According to DFT (PBE), monoclinic Tl2ZnI3Cl (P2_1) has a hole conductivity effective mass (directional harmonic mean) of 1.012 m0.
At the DFT (PBE) level, a neutral Hg-on-Mn antisite in HgMnO3 (Pm-3m) (40-atom cell) shows a net spin magnetic moment per cell of 19.77 μ_B and a largest local spin magnetic moment μ_spin of 2.672 μ_B.